Calculated properties

amorphous In-Zn oxide (In:Zn = 1:1), Zn atom (bonded to 4 O; 2.43 Å from the defect) at interstitial H (charge -1; as a hydroxyl; nearest metals Zn at 2.4 Å, Zn at 2.5 Å, Zn at 2.6 Å, Zn at 2.8 Å and In at 3.3 Å) | LAK on r2SCAN geometries (remark: such values missed their lab check; a learned potential made the glass; it may ionize in a larger cell; metals trap two of the electrons, and in HSE06 such forms are almost never as stable as charge +1) | ⁶⁷Zn quadrupole coupling C_Q (eQV_zz/h) -27.8 MHz
CSi [F-43m, #216], Si-site Mg at the 90° C-core Shockley partial, Burgers vector 1/6⟨112⟩, line along ⟨110⟩, glide plane (111), core structure: glide set, with the double-period reconstruction, one defect per 12.3 Å of line | HSE06 on r2SCAN geometries (remark: the same calculation in r2SCAN missed its lab check in Si) | dislocation binding energy for a Fermi level 0.55 eV above the valence band maximum, positive if attractive 2.05 eV | dislocation binding energy for a Fermi level 2.23 eV above the valence band maximum, positive if attractive 1.10 eV
the reaction Si2Cl6* → 2 SiCl3* on Si-terminated Mo3Si(110) precovered with 3.0 N(CH3)2 per nm², 1.35 nm² cell | RPBE//rev-vdW-DF2 (remark: the layer rearranges into a higher form than its reference, and a lower one may exist; no saddle was found on the path; it binds differently on the clean surface; the clean surface's value is doubtful) | ΔE_max of the proposed path (covered − clean surface, gas-phase reference) 1.89 eV
fluorine-terminated m-HfO₂(001) with a bridging F density of 7.6 nm⁻², Zn atom (bonded to 2 C, and to O of the surface) of intact adsorbed ZnEt2, coverage 0.95 × 10¹⁴ cm⁻² | HSE06 ΔSCF on r2SCAN+rVV10 geometries (remark: not checked against measurements; one of several forms of this termination; the surface is metastable, as it has a lower form) | Zn 2p3/2 CLS relative to Zn with 2 C neighbors in gaseous Zn(C2H5)2 -1.09 eV
reconstructed bare β-Ga₂O₃(010), recoil ejection of Ga from the surface, 50° off-normal (outward) kick at a random open azimuth to the Ga with 4 Ga-O bonds to the surface, height 0.29 Å below the highest atom, 20.55 eV, one trajectory, 1.37 nm² cell, 0 K | r2SCAN molecular dynamics | instantaneous Ek of Ga in the surface-normal direction at 97.96 fs 2.65 eV | instantaneous Ek of Ga in the surface-normal direction at 117.53 fs 2.20 eV | instantaneous Ek of Ga in the surface-normal direction at 139.33 fs 1.89 eV
clean GaN(10-10), N atom (bonded to N, and to N of the surface) of intact adsorbed N2O, coverage 1.01 × 10¹⁴ cm⁻² | r2SCAN ΔSCF on r2SCAN+rVV10 geometries (remark: its lab check passed, but had no case like this) | binding energy Eb of the nitrogen 1s level with respect to the vacuum level of the surface without adsorbates (calibrated to one measured line) 404.71 eV | binding energy offset of the nitrogen 1s photoemission peak from the substrate's own peak 2.92 eV | initial-state term of ΔEB(N 1s) relative to the substrate line 1.74 eV | final-state contribution to the N 1s core-level shift relative to the substrate peak 1.18 eV
AlSc [Pm-3m, #221], Os diffusing by the vacancy mechanism, starting from an Os_Sc–V_Sc pair, whose minimum-energy arrangement puts Os on the Al sublattice | optB86b-vdW on r2SCAN geometries (remark: not checked against measurements; activation energies built on it missed their lab check) | activation energy for migration in three dimensions 1.81 eV | highest transition-state energy among the impurity hops, referenced to the ground-state impurity–vacancy complex 1.81 eV
amorphous InGaZnO4 (cooled at 3 K/ps), O atom (bonded to 3 In; 2.83 Å from the defect) at interstitial H (charge +1; as a hydroxyl; nearest metals Ga at 2.5 Å, In at 2.7 Å, Ga at 2.9 Å, In at 3.1 Å and Zn at 3.1 Å) | LAK on r2SCAN geometries (remark: such values missed their lab check; a learned potential made the glass) | C_Q(¹⁷O) 4.28 MHz
Mo monomer at an A step (square microfacet) on Re(0001) | transition-state theory on PBEsol with r2SCAN+rVV10's prefactor (remark: the same calculation in r2SCAN+rVV10 missed its lab check on barriers) | terrace site-to-site jump frequency per path at 25 °C 12000 s⁻¹ | terrace site-to-site jump frequency per path at 100 °C 600000 s⁻¹ | terrace site-to-site jump frequency per path at 250 °C 5e+07 s⁻¹ | terrace site-to-site jump frequency per path at 400 °C 5.9e+08 s⁻¹
rutile O₂Ti [P4₂/mnm, #136], Pd_Ti, charge 0, atom: Ti with 6 O at 1.94 to 1.98 Å, 3.6 Å from the defect | r2SCAN ΔSCF (remark: such values missed their lab check, which had only other elements) | Ti 2p core-level shift (CLS) referenced to the ideal bulk crystal -0.05 eV | Ti 2p initial-state CLS vs. defect-free bulk -0.06 eV | final-state term of the Ti 2p CLS (referenced to the defect-free bulk) 0.01 eV
a shorted capacitor of polar (Pca21) ZrO2 (001) between Nb(110) electrodes, 8 cation planes thick, bcc Nb strained to fit the film, abrupt single-domain model, polarization counted from cubic fluorite | RPBE on r2SCAN+rVV10 geometries (remark: the same calculation in HSE06 missed its lab check) | EC − EF at the interface that the polarisation points towards 0.65 eV
a-In–Ga–Zn–O with cation ratio In:Ga:Zn = 2:1:3, Zn atom (bonded to 3 O; 3.80 Å from the defect) at an O vacancy holding one H (charge +1; as H on metal; the missing O was bonded to 3 In and 1 Zn; nearest metals In at 2.0 Å, In at 2.1 Å, Zn at 2.5 Å, In at 2.6 Å and Zn at 3.2 Å) | LAK on r2SCAN geometries (remark: such values missed their lab check; a learned potential made the glass) | ⁶⁷Zn quadrupole coupling C_Q (eQV_zz/h) 51.3 MHz
SiH₂I adsorption on the Ru/Si-terminated CsCl-type RuSi(110) surface bearing 7.2 Cl per nm², surface cell area 0.97 nm² | RPBE//rev-vdW-DF2 (remark: the same calculation in rev-vdW-DF2 missed its lab check on clean surfaces; the surface itself rearranges; the layer rearranges into a higher form than its reference, and a lower one may exist) | ΔEf (vs. SiH₄(g), HI(g), H₂(g)) -0.27 eV | ΔE_ads relative to the clean surface (positive = weaker adsorption) 1.15 eV
product complex of the gas-phase ligand exchange Ir(acac)3 + AlH3 → IrH(acac)2 + AlH2(acac), singlet; acac: acetylacetonate | r2SCAN-D4//ωB97X-D3(BJ) (remark: not checked against measurements) | relative enthalpy at 298 K (vs. separated reactants) -279.2 kJ mol⁻¹
clean α-Al₂O₃(0001), C atom (in C11H10Co2O5; bonded to O and Co; one of 5 alike) of the adsorbed product of the step CCTBA → CO* + C11H10Co2O5* (CCTBA dissociates at its Co-C bond), coverage 0.73 × 10¹⁴ cm⁻² | HSE06 ΔSCF on r2SCAN+rVV10 geometries (remark: not checked against measurements; the product may have lower forms; less sure, as electrons probably drifted into a level that the hole pulls down) | core-level C 1s binding-energy shift (relative to C bonded to O and Co in gaseous CCTBA, a mean over 6 such atoms) -1.09 eV
the reaction Ni(CO)4(g) + Al(CH3)3(g) → NiAl(s) + 3/2 C2H6(g) + 4 CO(g) | ωB97M-V with measured sublimation enthalpies and rev-vdW-DF2's formation energy of the solid (remark: this method missed its lab check) | reaction enthalpy at 298 K -1.18 eV
a Ga dangling bond (backed by two As and one O) near the interface of Al2O3 on cation-terminated In0.5Ga0.5As(001), 0.5 Å into the In0.5Ga0.5As from interface 2, the lower cation-terminated (001) face of In0.5Ga0.5As against Al2O3, total charge 0, reaction: Ga-H + NH3 → Ga-NH2 + H2 | r2SCAN+rVV10 (remark: one path at one site in one model; not checked against measurements) | Ea,fwd 1.42 eV | activation energy for the reverse reaction, Ea,r 1.21 eV | ΔE = E_final − E_initial 0.22 eV
a single Pb adatom on Pt(100) | GGA-PBEsol (remark: the same calculation in r2SCAN+rVV10 missed its lab check on barriers) | lowest-barrier direction's hop activation energy 0.653 eV | surface exchange barrier 1.046 eV
CHf [Fm-3m, #225], Au_Hf | RPBE on r2SCAN geometries (remark: not checked against measurements) | Au impurity formation energy, referenced to bulk Au and bulk Hf 7.01 eV
Ge(111), with one H on each top Ge atom, etch step (*Ge)3GeH + NF2(g) → (*Ge)3Ge• + NHF2(g) (NF2• taking H), 1.25 nm² cell | transition-state theory on r2SCAN+rVV10 (remark: this method missed its lab check on barriers; semilocal DFT tends to lower or remove radicals' barriers) | log10(r/s⁻¹) for barrier crossing per vacant site from the gas at 1 Torr and 25 °C 0.5 | log10(r/s⁻¹) for barrier crossing per vacant site from the gas at 1 Torr and 250 °C 1.5 | log10(r/s⁻¹) for barrier crossing per vacant site from the gas at 1 Torr and 600 °C 2.2 | common logarithm of the rate coefficient in s⁻¹ for crossing the barrier from the adsorbed state at 25 °C 8.7
zinc blende SZn [F-43m, #216], (Al_Zn–V_S) defect complex, charge-state-specific ground-state geometry | r²SCAN (remark: the pair may not be bound; not checked against measurements) | relaxation volume for q = +3, EF at the VBM 29.6 Å^3 | trace of the relaxation volume tensor for q = +3, EF at the CBM 57.7 Å^3 | dE_f/dε_∥ ((001) biaxial strain, tension positive, charge state +3, EF = E_VBM) -117 meV/% | strain sensitivity of the defect formation energy under [110] uniaxial tensile stress, signed minimum over orientations (q = +3, Fermi level at VBM) -66 meV/% | formation energy change per unit tensile strain under [110] uniaxial stress, highest value over orientations, q = +3, EF at the valence band maximum -55 meV/%
α-SiO₂ (cristobalite) (101) functionalized with 4.9 NH₂ groups per nm², etch step (*O)2SiF2 + HF(g) → (*O)SiF3 + *OH (HF breaking the Si-O back bond; once the site has reacted with 1 HF), 1.63 nm² surface cell | RPBE//r2SCAN+rVV10 (remark: r2SCAN+rVV10 missed its lab check on barriers; the surface is metastable, as it has a lower form) | activation energy Ea with respect to the adsorbed reactant state 1.59 eV | transition-state energy relative to the separated reactants 1.29 eV | ΔE‡_rev 0.78 eV
a-In–Ga–Zn–O with cation ratio In:Ga:Zn = 3:1:1, O atom (bonded to 2 In and 1 Zn; 2.88 Å from the defect) at interstitial H (charge -1; as H on metal; nearest metals Zn at 1.6 Å, In at 1.9 Å, In at 2.3 Å, Zn at 3.0 Å and Zn at 3.5 Å) | r²SCAN (remark: such values missed their lab check; a learned potential made the glass; usually not the lowest form at this charge) | C_Q(¹⁷O) 4.24 MHz | asymmetry parameter of the nuclear quadrupole interaction 0.69
amorphous Ga-Zn oxide (Ga:Zn = 1:1), O atom (neighbours Ga at 1.84 Å (which has 4 O), Zn at 1.93 Å (4 O), Zn at 2.12 Å (4 O), Zn at 2.20 Å (4 O)), defect-free, quenched sample 8, 1 eV broadening, energy scale calibrated to ZnO's measured peak | r2SCAN with half a core hole (remark: not checked against measurements; a learned potential made the glass) | X-ray absorption cross-section σ at O K-edge peak 1 of 4 1.29 Mb | O K-edge XAS peak cross-section (peak 2 of 4) 1.53 Mb | O K-edge XAS peak height (absolute cross section, 3rd of 4 peaks) 0.46 Mb | oxygen K-edge X-ray absorption cross section at peak 4 of 4 0.50 Mb
Mg-substituted polar orthorhombic HfO₂ with Mg on 3.12% of cation sites, having compensating vacancies on 1.56% and uncompensated vacancies on 1.56% of its O sites, 0 GPa, one Hf₃₁MgO₆₂ quasirandom supercell, spatially uniform +P to −P switching, cross-plane oxygen motion through Pbcm | r²SCAN (remark: the same calculation in r2SCAN+rVV10 missed its lab check; real films switch at far lower fields) | Ec (intrinsic, max. path slope, forward) 18.2 MV/cm | intrinsic coercive field from the maximum slope of the switching path, backward 17.8 MV/cm
nitrided SiO₂ on the 4H-SiC{0001} faces, Si atom (bonded to 3 C at 1.97 to 2.01 Å; 3.0 Å from the defect's centre; 0.5 Å into the 4H-SiC from the interface at the Si face (0001) of 4H-SiC) at an O vacancy with added H (charge -1; 1.6 Å into the amorphous SiO2 from the interface at the Si face (0001) of 4H-SiC) in a stack | r2SCAN ΔSCF on HSE06 geometries (remark: atoms' shifts narrowly missed their lab check; one small model of the interface; a lower structure may be missing; the frozen core made Si's shifts 12% too large in test molecules) | Si 2p CLS vs. the mean BE inside defect-free 4H-SiC -2.27 eV
wurtzite GaN with Be on 25% of the cation sites and Ge on 25% of the cation sites, stress-free, one quasi-random Ga24Be12Ge12N48 cell | DFT-LDA (remark: not checked against measurements) | square of the thickness-mode electromechanical coupling factor kt 0.9 %
adsorbed HCO on Al-terminated Ni₂Al₃(10-11) | rev-vdW-DF2 | shortest C-Al distance (adsorbate C, surface Al) 1.99 Å | shortest O-Al distance (adsorbate O, surface Al) 1.85 Å | intramolecular C–H bond length of the adsorbed species 1.10 Å | intramolecular C–O bond length of the adsorbed species 1.51 Å
a-In–Ga–Zn–O with cation ratio In:Ga:Zn = 3:1:2, In atom (bonded to 5 O; 3.86 Å from the defect) at an O vacancy holding two H (charge 0; as two H on metals; the missing O was bonded to 4 In; nearest metals In at 2.1 Å, In at 2.2 Å, In at 2.5 Å, In at 2.5 Å and Ga at 3.6 Å) | r²SCAN (remark: such values missed their lab check, which had only other elements; a learned potential made the glass) | C_Q(¹¹⁵In) -184 MHz | asymmetry parameter of the nuclear quadrupole interaction 0.84
fluorinated bixbyite Y2O3(111), with 9.3 F per nm², recoil ejection of O from the surface, single trajectory, O bonded to 3 Y atoms of the slab and 0.35 Å lower than the highest atom, given 10.97 eV of kinetic energy along the outward normal, 1.94 nm² supercell, T = 0 K | r2SCAN molecular dynamics | outward normal displacement of O at t = 50.41 fs 3.54 Å | outward normal displacement of O at t = 62.06 fs 4.07 Å
thermally activated ALD of Ir on iridium (111) with an Ir(hexafluoroacetylacetonato)(CO)₂ half-cycle followed by the O₃ half-cycle, doses: 10 Pa for 2 s then 100 Pa for 10 s, with 5 s purges, hfac: hexafluoroacetylacetonate | a mean-field microkinetic model on optB88-vdW//rev-vdW-DF2 (worse than guessing on published processes) (remark: this model missed its lab check; the model has no sink for the precursor's carbon, so any that stays limits growth; saturation is unsure, as dense layers rebuild the surface; no growth of Ir, with solid IrO2 favoured; that may be false, as this functional puts deposition too far uphill) | net per-cycle Ir growth at 200 °C 0.00 atoms/nm²
the reaction HCOOH* → CHOH* + O* on Ru(10-15) precovered with 2.4 Me-amd per nm², 1.69 nm² cell, Me-amd: N,N'-dimethylacetamidinate | RPBE//rev-vdW-DF2 | Ea,rev (from separately adsorbed products) 0.96 eV